DFT results

Compound & Space group & Method & Result & experiment \\
\hline
ScOBr (scandium oxide bromide) & No. 59 & HSE06 hybrid DFT & optical permittivity ε$_{opt}$ 3.62; optical index n 1.90; birefringence 0.195; electronic zero-frequency reflectivity R(0) 0.097; electronic polarisability 6.73 Å³ per formula unit & - \\
La$_2$SiO$_5$ (lanthanum monosilicate) & No. 14 & HSE06 hybrid DFT & optical permittivity ε$_{opt}$ 3.42; optical index n 1.85; birefringence 0.033; electronic zero-frequency reflectivity R(0) 0.089; electronic polarisability 12.6 Å³ per formula unit & refractive index = 1.875 (at 589 nm, greatest principal value) \\
Ru$_2$O$_5$ & No. 12 & HSE06 hybrid DFT & optical permittivity ε$_{opt}$ 12.1; optical index n 3.48; birefringence 1.920; electronic zero-frequency reflectivity R(0) 0.307; electronic polarisability 16.4 Å³ per formula unit & - \\
PbB2O3F2 & P31m & r2SCAN meta-GGA & optical permittivity ε$_{opt}$ 3.24; vibrational part of the static dielectric constant 9.42; optical index n 1.80; birefringence 0.007; electronic zero-frequency reflectivity R(0) 0.082; electronic polarisability 8.55 Å³ per formula unit & - \\
CuRb$_3$O$_2$ & No. 14 & HSE06 hybrid DFT & optical permittivity ε$_{opt}$ 2.98; optical index n 1.73; birefringence 0.014; electronic zero-frequency reflectivity R(0) 0.071; electronic polarisability 13.5 Å³ per formula unit & - \\
HoLiSe$_2$ & No. 166 & r2SCAN meta-GGA & optical permittivity ε$_{opt}$ 6.06; vibrational part of the static dielectric constant 12.9; optical index n 2.46; birefringence 0.228; electronic zero-frequency reflectivity R(0) 0.178; electronic polarisability 13.7 Å³ per formula unit & - \\
ZnMgGe$_2$O$_6$ & No. 15 & HSE06 hybrid DFT & optical permittivity ε$_{opt}$ 3.28; optical index n 1.81; birefringence 0.048; electronic zero-frequency reflectivity R(0) 0.083; electronic polarisability 11.4 Å³ per formula unit & - \\
Be4Te3Se & P-4m2 & HSE06 hybrid DFT & optical permittivity ε$_{opt}$ 6.53; optical index n 2.56; birefringence 0.000; electronic zero-frequency reflectivity R(0) 0.191; electronic polarisability 26.3 Å³ per formula unit & - \\
alpha-BaV$_2$P$_4$O$_{14}$ & - & HSE06 hybrid DFT & optical permittivity ε$_{opt}$ 2.95; optical index n 1.72; birefringence 0.031; electronic zero-frequency reflectivity R(0) 0.070; electronic polarisability 24.9 Å³ per formula unit & - \\
SrRuF6 & P-1 & r2SCAN and HSE06 & optical permittivity ε$_{opt}$ 2.61; vibrational part of the static dielectric constant 7.47; optical index n 1.62; birefringence 0.073; electronic zero-frequency reflectivity R(0) 0.056; electronic polarisability 8.58 Å³ per formula unit & - \\
Nb$_3$LaO$_9$ & No. 5 & HSE06 hybrid DFT & optical permittivity ε$_{opt}$ 4.83; optical index n 2.20; birefringence 0.054; electronic zero-frequency reflectivity R(0) 0.140; electronic polarisability 24.7 Å³ per formula unit & - \\
ZnLa$_2$Se$_4$ & No. 227 & HSE06 hybrid DFT & optical permittivity ε$_{opt}$ 6.36; optical index n 2.52; birefringence 0.000; electronic zero-frequency reflectivity R(0) 0.187; electronic polarisability 32.1 Å³ per formula unit & - \\